Computed values

## Ti5C2N3 [Immm, orthorhombic]
v2-sregTM results
density of states within about 0.2 eV of the Fermi level: 0.355 states/eV per atom

## Al4RhCoIr [Amm2, orthorhombic], (001) biaxial strain, ε = +1%
HSE06 results
density of states within about 0.2 eV of the Fermi level: 0.286 states/eV per atom
energy relative to the unstrained cell: 3.199 meV/atom
mean in-plane stress, positive in tension: 3.440 GPa

## IrCo3 [Imm2]
OFR2 results
density of states within about 0.2 eV of the Fermi level: 0.917 states/eV per atom
mean Fermi velocity: 3.062 10⁵ m/s
spin polarisation near the Fermi level: -36.45 %
largest spin moment on one atom: 1.712 μB

## Co2Pt4AuCu [P4mm], -3% biaxial strain in the (110) plane
PBEsol results
density of states within about 0.2 eV of the Fermi level: 0.901 states/eV per atom
spin polarisation near the Fermi level: -46.34 %
largest spin moment on one atom: 1.946 μB
energy relative to the unstrained cell: 23.12 meV/atom
mean in-plane stress, positive in tension: -9.433 GPa